1. Zr3Ti2Zn (P4/mmm): PBEsol D(E) averaged from about 0.2 eV below to about 0.2 eV above EF 1.303 states/eV per atom
2. CoPt2 (P-62m): PBEsol D(E) averaged from about 0.2 eV below to about 0.2 eV above EF 1.001 states/eV per atom, spin polarization near EF -60.20 %, maximum local spin moment 2.053 Bohr magnetons